Calculated properties

According to DFT-r2SCAN, Gd$_2$Si$_2$O$_7$ (space group P2$_1$/c, monoclinic) has a compression modulus of 113 GPa.
According to r²SCAN+rVV10, Cs2TlBiS3 (space group P-1) has a compression modulus of 13 GPa.
At the r²SCAN+rVV10 level, AsO2 (space group P21) shows a compression modulus of 26 GPa.
According to DFT-PBEsol, stannite Cu$_2$ZnSiTe$_4$ (space group I-42m, tetragonal) has a compression modulus of 59 GPa.
According to DFT-r2SCAN, Ca$_3$GaAs$_3$ (space group Pnma, orthorhombic) has a compression modulus of 50 GPa.
In experiments on Fe2B (I4/mcm), the bulk modulus is 164 GPa. At the DFT-r2SCAN level, Fe$_2$B (space group P-62m, hexagonal) shows a compression modulus of 210 GPa.
According to r²SCAN+U, Ti21W2O48 (space group P222) has a compression modulus of 171 GPa.
At the DFT-r2SCAN level, Ca$_2$Ag$_3$AuZr$_2$O$_8$ (space group P2, monoclinic) shows a compression modulus of 110 GPa.
At the DFT-r2SCAN level, ordered Ga$_{0.5}$Al$_{0.5}$N (space group Pna2$_1$, orthorhombic) shows a compression modulus of 204 GPa.
At the DFT-r2SCAN level, Nd$_{24}$C$_2$O$_{35}$ (space group P-1, triclinic) shows a compression modulus of 128 GPa.
According to DFT-r2SCAN, Ti4Nb2InB10S2 (space group P-6m2) has a compression modulus of 155 GPa.
According to DFT-r2SCAN, LiYGe (space group P-62m, hexagonal) has a compression modulus of 64 GPa.
At the r²SCAN+rVV10 level, SrBe2P2 (space group P-3m1) shows a compression modulus of 81 GPa.
According to DFT-r2SCAN, MnN (space group I4/mmm, tetragonal) has a compression modulus of 127 GPa.
At the DFT-PBEsol level, La5Se5S2 (space group C2/m) shows a compression modulus of 65 GPa.
At the DFT-r2SCAN level, Ac$_2$NiPdIn (space group Amm2, orthorhombic) shows a compression modulus of 61 GPa.
According to r²SCAN+rVV10, LiCdAl$_3$As$_4$ (space group P-43m, cubic) has a compression modulus of 68 GPa.
According to DFT-r2SCAN, LuAgCu$_3$In$_3$Si$_4$S$_{16}$ (space group P-4, tetragonal) has a compression modulus of 43 GPa.
According to DFT-r2SCAN, Pd5AuPb2 (space group P4/mmm) has a compression modulus of 136 GPa.
According to DFT-r2SCAN, Mg$_{10}$V$_2$O$_{13}$ (space group P-1, triclinic) has a compression modulus of 162 GPa.
According to DFT-PBEsol, SrThCu2Ge2N2 (space group P4mm) has a compression modulus of 123 GPa.
According to DFT-r2SCAN, Ti$_3$Al$_{25}$ (space group R-3m, rhombohedral) has a compression modulus of 103 GPa.
At the DFT-r2SCAN level, CsCo3O6 (space group Cmcm) shows a compression modulus of 73 GPa.
At the DFT-r2SCAN level, Ca$_2$Hf$_7$O$_{16}$ (space group P-31c, trigonal) shows a compression modulus of 195 GPa.